{"formula": "CaCdZnSb₂", "sg": "P3m1", "case": "+2% biaxial strain in the (0001) plane", "xc": "DFT (PBEsol)", "a-axis lattice constant [angstrom]": 4.613, "unit-cell parameter c [angstrom]": 7.317, "mass per unit volume [g/cm3]": 5.683, "avg. NN distance rNN [angstrom]": 2.884, "shortest Ca–X distance (X in the first shell) [angstrom]": 3.211, "maximum distance from Ca to its first-shell neighbors [angstrom]": 3.213}
{"formula": "MgSn₂Cd₂S₅", "sg": "Imm2", "case": "+0.8% biaxial strain in the (010) plane", "xc": "DFT (PBEsol)", "a-axis lattice constant [angstrom]": 3.904, "unit-cell edge length b [angstrom]": 5.508, "unit-cell parameter c [angstrom]": 19.66, "mass per unit volume [g/cm3]": 5.082, "avg. NN distance rNN [angstrom]": 2.712, "shortest S–X distance (X in the first shell) [angstrom]": 2.600}